Simulation summary

formula  symmetry  functional  remark  result
In2Au3Sb5  R3m  AM05  doubtful: it includes the strain energy of another functional's geometry  formation energy 0.11 eV/atom
Sr2AuZn  R3m  r2SCAN  -  calculated band gap 0.00 eV